First-principles data

At the r2SCAN+rVV10 level, ordered K0.625Na0.375Br in R-3m, rhombohedral shows an average net Bader charge per K atom of 0.83 e, an average net Bader charge per Na atom of 0.88 e and an average net Bader charge per Br atom of -0.85 e. At the r2SCAN+rVV10 level, MgSb in Pbca, orthorhombic shows an average net Bader charge per Mg atom of 1.56 e and an average net Bader charge per Sb atom of -1.56 e. At the DFT-r2SCAN level, Cs3LaN18 in P-1, triclinic shows an average net Bader charge per Cs atom of 0.90 e, an average net Bader charge per La atom of 2.23 e and an average net Bader charge per N atom of -0.27 e. At the DFT-r2SCAN level, Ag3CuCa2 in Fmmm, orthorhombic shows an average net Bader charge per Ca atom of 1.40 e, an average net Bader charge per Cu atom of -0.51 e and an average net Bader charge per Ag atom of -0.76 e.